r²SCAN+rVV10 gives the reaction SiH3(NiPr2) → SiH3* + NiPr2* (dissociative adsorption) on pristine InAs(110) surface (surface cell area 1.57 nm²) a transition-state interatomic distance of the Si–As bond made in the reaction of 2.50 Å, a transition-state interatomic distance of the N–In bond made in the reaction of 2.36 Å, a transition-state interatomic distance of the Si–N bond broken in the reaction of 2.08 Å and a lower bound on ν‡ (imaginary mode, absolute value) of 52 1/cm.